First-principles data

HSE06 on r²SCAN geometries run on a-GaZnO (Ga:Zn = 1:1), O atom (bonded to 1 Ga and 2 Zn; 3.86 Å from the defect) at an O vacancy holding two H (charge +2; as one H on metal and a hydroxyl; the missing O was bonded to 2 Ga and 1 Zn; nearest metals Zn at 1.7 Å, Ga at 1.8 Å, Ga at 3.0 Å, Ga at 3.1 Å and Ga at 3.6 Å) (remark: such values missed their lab check; a learned potential made the glass; includes a lasting rearrangement of the glass) finished: nuclear quadrupole coupling constant C_Q of ¹⁷O = 5.41 MHz
CCSD(T)//ωB97X-D3(BJ) run on gas-phase dissociative ionization e⁻ + InCl(NEt2) → InCl + NEt2⁺ (rearranged) + 2 e⁻ (remark: not checked against measurements) finished: thermochemical onset at 0 K = 5.65 eV
HSE06 (partly with r²SCAN force constants) + T-matrix and Boltzmann transport run on monoclinic HfO2 (space group P21/c), interstitial P, charge +3, no free-carrier scattering, 1e20 defects/cm³ (remark: the same calculation in r2SCAN missed its lab check on dopants that give free carriers; the defect's scattering is probably a little low; the host's anharmonic force constants fit less well than usual) finished: mean inverse phonon lifetime at 1.5 THz from defect-induced force-constant changes alone = 6.9 ns⁻¹, mean inverse phonon lifetime at 2 THz from defect-induced force-constant changes alone = 27 ns⁻¹, mean inverse phonon lifetime at 3 THz from defect-induced force-constant changes alone = 120 ns⁻¹, mean inverse phonon lifetime at 4 THz from defect-induced force-constant changes alone = 150 ns⁻¹, mean inverse phonon lifetime at 6 THz from defect-induced force-constant changes alone = 170 ns⁻¹, mean inverse phonon lifetime at 8 THz from defect-induced force-constant changes alone = 200 ns⁻¹
r²SCAN + a Boltzmann size-effect model run on lutetium aluminum silicide (LuAlSi) (space group Cmcm), (110) surface orientation, in-plane transport direction orthogonal to [1-10], no grain boundaries, purely diffuse surface scattering (remark: not checked against measurements; its bulk resistivity comes from a calculation that missed its lab check) finished: resistivity at 295 K for a film thickness of 5 nm = 41.0 uOhm cm, resistivity at 295 K for a film thickness of 10 nm = 27.6 uOhm cm, resistivity at 295 K for a film thickness of 20 nm = 20.4 uOhm cm
DFT-PBEsol run on alpha-cristobalite SiO₂ (101) surface carrying 4.9 × 10¹⁴ single silanols/cm², band of the Hf-N stretch of NH2 bonded to Hf (mixed with the rock of NH2 bonded to Hf; one mode per cell) at the reacting site after the step O-HfI3* + NH3 → O-HfI2(NH2)* + HI (earlier: HfI4 binds at O-H and loses I as HI), simulation cell of 1.6 nm² (remark: another conformer than in r2SCAN+rVV10; the product may have lower forms) finished: mean length of the bonds involved in the stretch = 2.052 Å
r²SCAN+rVV10//rev-vdW-DF2 run on bond scission in adsorbed CH₃C yielding CH₂C* + H* on the Ni/Si termination of NiSi(010) (Miller indices for b < a < c) (remark: the same calculation in rev-vdW-DF2 missed its lab check) finished: activation energy from the adsorbed reactant = 0.55 eV
r²SCAN-D4/SMD//B3LYP-D4 run on aqueous cleavage of the Si-O bond of Si(NH2)3-OSiH3 (a cluster model of silicon oxynitride) by HO2⁻ (keeping its O-O bond), 3 added explicit waters, c(etchant) = 1 mol/L, along the associative path (remark: this method missed its lab check) finished: Gibbs free energy of association of the separated reactants into the reactant complex at 25 °C = 10.4 kJ mol⁻¹, Gibbs free energy of the first transition state (Si-O bond formation and H transfer) relative to the separated reactants at 25 °C = 48.4 kJ mol⁻¹, free energy of intermediate 1 (adduct) at 25 °C with respect to the separated reactants = 7.3 kJ mol⁻¹, TS2 free energy referenced to the free reactants (H-transfer step, T = 25 °C) = 6.9 kJ mol⁻¹, Gibbs free energy change from the separated reactants to the second intermediate, an adduct, at 25 °C = -20.8 kJ mol⁻¹, free energy of the Si–O bond-forming transition state TS3 relative to the isolated reactants at 25 °C = 42.2 kJ mol⁻¹
DFT (r2SCAN) run on amorphous indium gallium zinc oxide with an atomic ratio of In:Ga:Zn = 5:1:6, O atom (bonded to 3 In and 1 Ga; 2.99 Å from the defect) at interstitial H (charge -1; as a hydroxyl; nearest metals Zn at 2.6 Å, In at 2.7 Å, Ga at 2.8 Å, In at 2.9 Å and In at 2.9 Å) (remark: not checked against measurements; a learned potential made the glass; it may ionize in a larger cell; metals trap two of the electrons, and in HSE06 such forms are almost never as stable as charge +1; without the cell's charged background, about 0.2 eV higher per unit of positive charge; with the core hole its sign may differ) finished: initial-state O 1s core-level binding energy shift relative to the O average in the defect-free film = 0.42 eV, initial-state O 1s core-level binding energy shift relative to the same atom in the defect-free structure = 0.07 eV